Pb3 Y5 [P6_3/mcm]; WC; density of states within about 0.4 eV of the Fermi level 0.683 states/eV per atom
Li1 Ni1 S2 Se2 [P2/m]; PBEsol; volume 17.3 Å³/atom
Bi1 Hf1 Li1 O6 Sr1 [F-43m]; PBE; mean electron effective mass 0.37 m_e
Mn2FeO6, sheet; HSE06 (remark: not the ground state); net magnetic moment 0.89 μB/atom
HfPtS4 [P2/m], -0.75% biaxial strain in the (100) plane; LDA; energy relative to the unstrained cell 1.110 meV/atom; mean in-plane stress, positive in tension -1.169 GPa
antimony, freestanding sheet; vdW-DF-cx; mean in-plane Young's modulus of the sheet 33.63 N/m
Nb1 O4 V1 [P-4m2], keeping the AlNbO4 lattice; PBEsol; mean distance to the nearest neighbour 1.947 Å; mean distance from the V site to its 4 nearest neighbours 1.956 Å
Al1 Fe1 La2 O6 [R-3], -3% biaxial strain parallel to (0001); PBEsol; mean in-plane stress, positive in tension -11.74 GPa